r2SCAN meta-GGA predicts that Hf2Cr3Mn in R-3m (remark: doubtful: the reference from which the result counts may be unsound) has a formation energy of 0.1 eV per atom. HISS gives L12 Pt3Cu in Pm-3m a theoretical band gap of 0.0 eV. r²SCAN+SOC gives SnGeSi8C2 in Cm (remark: doubtful: it relaxed to a cell whose proportions differ from the given one's by over 8%) a density of states within about 0.4 eV of the Fermi level of 0.217 states/eV per atom and an energy of mixing from GeSi4C and SnSi4C in the P3m1 structure of -8.594 meV/atom. PET-MAD-S 1.6+D3(BJ) (machine-learned potential) gives ScAt3 in Cmcm (remark: doubtful: it relaxed to a cell whose proportions differ from the given one's by over 8%) a shear modulus (Hill average) of 11.72 GPa, a Young's modulus (Hill average) of 29.86 GPa and a Poisson's ratio (Hill average) of 0.274. rev-vdW-DF2 predicts that Ga2AlBSb4 in P3m1 (under biaxial strain of +1% in the (0001) plane) has a volume of 28 Å³ per atom. TASK gives Be2CdHgTe4 in I-4 an electron effective mass of 0.25 electron masses. HSE06 hybrid DFT predicts that SrPtO3 in Cmcm (remark: doubtful) has a hole mass (harmonic mean over directions) of 1.875 m_e. vdW-DF3-opt2 predicts that Hg2Zn4S3Se3 in P3m1 (under uniaxial strain of +2% in the [0001] direction) has a volume of 23 Å³ per atom.